Simulation summary

With DFT (LDA), we obtain for GeSi2N4 (010) [No. 11] (t_film = 5.9 Å) an ionization energy of 6.44 eV.

Calculations on ordered InP0.5Sb0.5 (11-20) [No. 160] (t_film = 8.8 Å) with DFT-PBEsol yield an ionization energy of 4.86 eV.